Calculated properties

PET-OMAD-S (machine-learned potential) run on delafossite cuprous aluminate in R3̄m, Ga_{Cu}, 1 out of 7 finished: substitution energy = 0.15 eV
DFT (LDA) run on CdSnZnO₃ in P2₁/m, Cu_{Zn}, 1 out of 4 (remark: doubtful: it includes the strain energy of another functional's geometry) finished: substitution energy = 1.93 eV
DFT-PBEsol run on bismuth dioxide in C2/c, P_{Bi} (6-fold site), 1 out of 12 (remark: doubtful: it relaxed to a cell whose proportions differ from the given one's by over 8%) finished: substitution energy = -2.65 eV
DFT (r2SCAN) run on In₆N₂P₃Sb in Pm, Si_{P} (site 2 of 3), 1 out of 6 finished: substitution energy = 1.80 eV